We ran r²SCAN+rVV10 on Mg2SbN3 [Cmcm] and found that its net magnetic moment μ is 0.0 μB per atom.

We ran r²SCAN+rVV10 on Be2K3F7 [P-42_1m] (spin polarization neglected) and found that its cell volume per atom is 16 Å^3/atom.